Simulation summary

r2SCAN + spin-orbit coupling gives holes in Ca3Ga2As4 (calcium gallium arsenide) (Pnnm, orthorhombic) (remark: The undoped crystal's own electrons and holes change the coefficient by 10 μV/K or more up to 10¹⁸ per cm³ at 600 K and up to 10¹⁹ at 900 K, and the second set's often at heavier doping and lower temperature too. Those values, of which some even have their sign reversed, hang on the gap, and on giving electrons and holes the same relaxation time. r2SCAN usually makes a gap too narrow. HSE06 gives these bands a gap of 0.77 eV) a S at carrier concentration 1e+18 cm⁻³ and T = 900 K of -6 μV/K.
r2SCAN+rVV10 gives Fm-3m ThP(100) on P-62m TaN(11-20) a contact potential difference of -2.21 eV.
HSE06 predicts that the vacancy-Si pair (Vac(O)–Si(Al)) in theta-Al2O3 (remark: Si_Al–v_O(+3) is lower with its parts further apart; shallow levels aren't counted) has an upper limit of the stable charge-state range of 3 e.
r2SCAN+rVV10 shifted to the HSE06 gap gives Ge3TeSe2 (Cmc21) an α at 589 nm (direct transitions only) of 28 per μm.
r2SCAN+rVV10 predicts that monolayer GaSe on Al(111) has a vacuum level (VL) shift due to the added sheet of -0.041 eV.
r2SCAN + spin-orbit coupling predicts that Ti2Fe2Ir2InGa (P-4m2, tetragonal) has an orbital moment μ_L of Fe for spins parallel to the c axis of 0.063 Bohr magnetons, an orbital moment μ_L of Ir for spins parallel to the c axis of 0.025 Bohr magnetons, an iron orbital moment m_orb for S ∥ a of 0.073 Bohr magnetons and an iridium orbital moment m_orb for S ∥ a of 0.009 Bohr magnetons.
r2SCAN + spin-orbit coupling gives RbK2Mn2F7 (I4/mmm) an orbital moment μ_L of Mn for spins parallel to the c axis of 0.002 Bohr magnetons and a Mn orbital moment for magnetization along [1 −1 0] of 0.002 Bohr magnetons.
r2SCAN with HSE06 band edges predicts that Nb substituting for Hf in Hf7ZrO16 (hafnium zirconium oxide) (P-1, triclinic) (crystallographic site 2i, (x, y, z) = (0.33, 0.09, 0.97)) has a classical barrier height E_b for nonradiative h⁺ capture at q = 0 of 2.81 eV.
r2SCAN+U predicts that Y2CoFeO6 (yttrium cobalt iron oxide) (C2/m, monoclinic) has a mean atoms-in-molecules (AIM) basin volume for Y of 12.4 Å^3, a mean atoms-in-molecules (AIM) basin volume for Co of 7.1 Å^3, a mean atoms-in-molecules (AIM) basin volume for Fe of 7.1 Å^3 and a mean atoms-in-molecules (AIM) basin volume for O of 11.5 Å^3.
r2SCAN predicts that Co8Rh2Pt (C2/m) has a main component V_zz of the EFG tensor at Pt of -2.01 ×10²¹ V/m² and a quadrupole asymmetry parameter for platinum of 0.05.
HSE06 + spin-orbit coupling predicts that Mg2Al2Se5 (magnesium aluminum selenide) (P-3m1, trigonal) has a thermoelectric power of the undoped crystal at 900 K of -872 μV/K.
r2SCAN + spin-orbit coupling predicts that VCo9Al2 (P4/mmm) has an orbital moment μ_L of V for spins parallel to the c axis of -0.020 Bohr magnetons.
r2SCAN gives Sr3(BO3)2 (R-3c, rhombohedral) (at 300 kelvin) a heat-capacity-weighted anharmonic phonon linewidth as a percentage of frequency of 3.6.
r2SCAN+rVV10 with HSE06 band edges gives Fm-3m PbSe(110) on Fd-3m C(110) (remark: this method missed its lab check) a conduction-band offset (film minus the substrate) of -3.86 eV.
r2SCAN+rVV10 with HSE06 band edges predicts that palmierite-type Sr3V2O8(0001) on top of tetragonal Bi2OS2(001) has a valence-band offset (film minus the substrate) of -0.95 eV and a conduction-band offset (film minus the substrate) of 3.62 eV.
r2SCAN gives the 193Ir Mössbauer spectrum of Ca-Ir-Ga compound CaIr2Ga9 (P6/mmm, hexagonal) a quadrupolar splitting for Ir of 0.71 mm/s, a main component V_zz of the EFG tensor at Ir of 4.61 ×10²¹ V/m² and a quadrupole asymmetry parameter for iridium of 0.00.